Calculated properties

Formula & Space group & System & Method & Remark & Result \\
\hline
CsFeS$_2$O$_8$ & P$\bar{3}$ & - & PBEsol & not the ground state & compression modulus 26 GPa \\
YFe4Ni8 & C2/m & neutral Fe-on-Ni antisite (14-fold site), 26-atom cell & HISS & - & near-Fermi-level density of states (DOS, window half-width ≈ 0.4 eV) 0.158 states/eV per atom; spin polarisation in the vicinity of the Fermi level 45.20 %; total magnetization of the cell 39.98 μB; maximum site-projected spin moment 3.431 μB \\